{"formula": "FeNb2S6", "case": "neutral missing sulfur atom (site 1 of 3) in a sheet, supercell of 27 atoms", "xc": "DFT (PBEsol)", "electron work function [eV]": 5.40}
{"formula": "KNaZn3O4", "sg": "Cm, No. 8", "xc": "DFT (r2SCAN)", "unit-cell parameter a [angstrom]": 11.80, "lattice constant b [angstrom]": 3.368, "c-axis length [angstrom]": 8.337}
{"formula": "(001)-oriented MgRh4Ge6 surface", "sg": "I-42m, No. 121", "case": "slab thickness = 4.5 Å", "xc": "DFT (PBEsol)", "electron work function [eV]": 4.93}
{"formula": "K2CdGeO4", "sg": "I-4", "case": "(100) surface, 11.8 Å film", "xc": "hybrid DFT (HSE06)", "γ_surf [J m-2]": 0.46}
{"formula": "(100)-oriented Ti5Te surface", "sg": "Cmmm, No. 65", "case": "slab thickness = 8.1 Å", "xc": "DFT (r2SCAN)", "γ_surf [J m-2]": 1.54}
{"formula": "Ru2CuAl3", "case": "(010) film, about 12 Å thick ({110} on the underlying cubic axes), with Ir for the outermost Ru", "xc": "hybrid DFT (HSE06)", "density of electronic states g(E) within roughly 0.2 eV on either side of the Fermi level [states/eV per atom]": 0.264}
{"formula": "(100)-oriented Cs2Rb2OAt2 surface", "sg": "I4/mmm, No. 139", "case": "slab thickness = 14.2 Å", "xc": "hybrid DFT (HSE06)", "γ_surf [J m-2]": 0.14}
{"formula": "(100)-oriented ScNiAlN surface", "sg": "P4/nmm, No. 129", "case": "slab thickness = 6.6 Å", "xc": "r2SCAN+rVV10", "electron work function [eV]": 3.71}
{"formula": "Ga2AlAsSb2", "sg": "Pm", "case": "Si substituting for Ga (site 3 of 4), 1 in 8", "xc": "hybrid DFT (HSE06)", "theoretical largest eigenvalue gap in the neighborhood of the Fermi level [eV]": 0.378, "theoretical electronic gap between occupied and empty levels [eV]": 0.000}
{"formula": "Y4Ag4SeS3Te4", "sg": "Pm", "xc": "MACE-MPA-0 (machine-learned potential)", "G_Hill [GPa]": 17.43, "Young's modulus (Voigt–Reuss–Hill average) [GPa]": 47.25, "frequency of the highest optical mode at Γ in the computed cell [cm^-1]": 267.4, "energy of mixing ΔE_mix (reference states: YAgSeTe and YAgSTe, both in space group R-3m) [meV per atom]": 1.827, "Poisson's ratio νH in the Hill approximation": 0.355, "polycrystalline longitudinal elastic wave velocity vl [km/s]": 3.675}
{"formula": "HfTa5C6", "sg": "C2/m, No. 12", "case": "tantalum-site tin (site 3 of 3), 1 in every 15 substituted", "xc": "DFT (r2SCAN)", "unit-cell parameter a [angstrom]": 5.523, "lattice constant b [angstrom]": 9.557, "c-axis length [angstrom]": 5.505, "average distance from the dopant site to its 6 nearest neighbors [angstrom]": 2.271, "relative change in volume per atom [%]": 1.045}
{"formula": "HfTeHI", "sg": "R3m, No. 160", "case": "2D sheet, 2-layer", "xc": "HSE06+D3(BJ)", "remark": "doubtful", "conduction band minimum below the vacuum level [eV]": 2.15}
{"formula": "(100)-oriented CaAuIn surface", "sg": "Pnma, No. 62", "case": "slab thickness = 7.3 Å", "xc": "DFT (r2SCAN)", "density of electronic states g(E) within roughly 0.2 eV on either side of the Fermi level [states/eV per atom]": 0.570}
{"formula": "ordered Cs0.25Rb0.75Se3", "sg": "P1, No. 1", "xc": "DFT (r2SCAN)", "reciprocal of the direction-averaged inverse hole effective mass [m_e]": 1.746, "energy of mixing ΔE_mix (reference states: CsSe3 and RbSe3, both in space group P-1) [meV per atom]": 2.178}
{"formula": "Ca3MgPd8", "sg": "Cm, No. 8", "xc": "TM", "density of electronic states g(E) within roughly 0.4 eV on either side of the Fermi level [states/eV per atom]": 0.547}
{"formula": "Mo6NiRh", "sg": "Pm-3, No. 200", "xc": "PET-OMat-S (machine-learned potential)", "volume [Å³/atom]": 14.9}